Simulation summary

| crystal | symmetry | method | remark | result |
|---|---|---|---|---|
| Nb10Si6C | P-31m | DFT (r2SCAN) | - | ε1 at 633 nm 0.55; imaginary part of the relative permittivity at 633 nm 26 |
| Cu2LaGeP | P4/nmm | DFT (r2SCAN) | - | bulk modulus B0 109 GPa |
| Na3Ca2NbSe6 | C2/m | r²SCAN+rVV10 | - | hole effective mass along the a axis 0.50 m₀; hole eff. mass (b direction) 0.57 m₀; mh* (⊥ ab plane) 2.5 m₀ |
| InZnF6 | R-3 | DFT (r2SCAN) | - | d(log moment)/d(log volume) 0.02; bulk modulus 22.8 GPa |
| AuCoF6 | P-1 | r²SCAN+U+rVV10 | - | hole effective mass at 12° from the normal to the ac plane 1.2 m₀; hole effective mass at 15° from [10−1] 45 m₀ |
| Co2La | P6/mmm | DFT (r2SCAN) | - | maximum local spin magnetic moment μ_spin within a sphere 1.71 μ_B |
| Na2BiSnBr8 | P2/m | r²SCAN+rVV10 | - | energy above hull (E_hull) 72 meV atom⁻¹; E_coh per atom 2.74 eV/atom; mass density 4.42 g/cm3; energy of formation including the spin-orbit interaction -1.032 eV/atom |
| Ni6AlAs | P4/mmm | DFT (r2SCAN) | - | d(log moment)/d(log volume) 5.54; bulk modulus 205 GPa |
| GaCu6Ge | Pmm2 | DFT (r2SCAN) | - | hyperbolic window width 0.00 eV; average interband ε₂ between 800 and 2500 nm 31 |
| VIn2O5 | Cmcm | r²SCAN+U | - | n-type DOS effective mass 5.6 m₀; effective DOS Nc (T = 300 K) 3.4e+20 cm⁻³; energy separation to the next conduction band of the same spin 0.00 eV; hole mass 13 m₀; DOS effective mass m*_DOS (holes) 16 m₀; effective DOS Nv (T = 300 K) 1.5e+21 cm⁻³ |
| CaIn2F8 | C2/m | r²SCAN shifted to the HSE06 gap | - | refractive index at 30° from [001] at a wavelength of 589 nm 1.55; refractive index at 589 nm for light polarized at 18° to a 1.57; nb(589 nm) 1.58 |
| C12H8Ag2FeN8 | C2/c | r²SCAN+rVV10 | - | effective mass of electrons 6.30 m₀ |
| Zn2Ag6Sr | P4/mmm | DFT (r2SCAN) | - | reflectivity for light of wavelength 450 nm 80 %; reflectivity for light of wavelength 550 nm 84 %; reflectivity for light of wavelength 633 nm 84 %; reflectivity for light of wavelength 650 nm 84 % |
| LiPaPN | P4/nmm | DFT (r2SCAN) | - | Pa 6d electron count per atom (filled states) 2.1; occupied Pa 6d band center relative to the valence band maximum -4.17 eV; Pa 5f electron count per atom (filled states) 1.6; occupied Pa 5f band center relative to the valence band maximum -2.38 eV; P 3p electron count per atom (filled states) 4.1; occupied P 3p band center relative to the valence band maximum -2.02 eV |
| CuRh3Zr2 | P-3m1 | DFT (r2SCAN) | - | volume 15.8 A^3/atom |
| Ba2AcNpS6 | P21/c | r²SCAN+rVV10 | - | electric field gradient Vzz at Ba -5.80 ×10²¹ V/m²; EFG asymmetry (Ba) 0.49; magnitude of CQ(Ba) 33.1 MHz; position of the highest-frequency peak in the barium NQR spectrum 17.2 MHz; electric field gradient Vzz at Ac -4.88 ×10²¹ V/m²; EFG asymmetry (Ac) 0.89 |
| Na3AlH6 | Fm-3m | r²SCAN shifted to the HSE06 gap | - | n(0) 1.72; optical dielectric constant 2.95; refractive index at a wavelength of 589 nm 1.76; Abbe number Vd 25; direct optical absorption onset E_onset at 1 μm⁻¹ 4.82 eV; calculated excess of the optical onset over the energy gap 1.27 eV |
| Cd2Ba2O2TeS | P3m1 | r²SCAN+rVV10 | - | Ba 5p electron count per atom (filled states) 5.9; occupied Ba 5p band center relative to the valence band maximum -11.79 eV; Cd 4d electron count per atom (filled states) 9.9; occupied Cd 4d band center relative to the valence band maximum -8.22 eV; O 2p electron count per atom (filled states) 5.4; occupied O 2p band center relative to the valence band maximum -1.92 eV |
| Sn2Ga3NiSc3 | P-62m | DFT (r2SCAN) | - | average interband ε₂ between 800 and 2500 nm 22 |
| CePb2RbCl8 | P2/m | r²SCAN+U | - | formation energy -1.92 eV/atom |
| AlZn2Pt2PdTi3 | Amm2 | DFT (r2SCAN) | metallic, and in good metals electrons carry most of the heat | K/μ 2.12; longitudinal wave speed cL 5.26 km/s; transverse elastic wave velocity vt 2.83 km/s; Debye velocity 3.16 km/s; θ_Debye 381 K; theoretical minimum κL 1.0 W m⁻¹ K⁻¹ |
| GaRuSc | Imma | DFT (r2SCAN) | - | d(log moment)/d(log volume) 3.56; bulk modulus 145 GPa |
| RuMn2V3 | P4/mmm | DFT (r2SCAN) | - | ε1 at 633 nm 4.2; imaginary part of the relative permittivity at 633 nm 25 |
| C9H6O | P212121 | r²SCAN+rVV10 | - | c-axis electron effective mass 1.5 m₀; effective mass of electrons along the crystallographic a axis 3.7 m₀ |